Calculated properties

4H-SiC [P63mc], interstitial W, 4H polytype, charge +4, atom: W with 6 C at 1.87 to 2.67 Å and 5 Si at 2.26 to 2.49 Å, part of the defect
functional: r²SCAN
W Bader charge q (ground state): 1.06 e

the reaction SiH4* + Cl* → SiH3* + HCl* on Ni-terminated δ-Ni2Si(100) (axes b < a < c) precovered with 5.7 Cl per nm², 1.05 nm² cell
functional: r²SCAN+rVV10//rev-vdW-DF2
remark: the same calculation in rev-vdW-DF2 missed its lab check on clean surfaces' barriers; an adsorbed state may be short-lived; the barrier may be too high, as the path starts above the reactants' lowest state
transition-state energy relative to the separately adsorbed products: 1.44 eV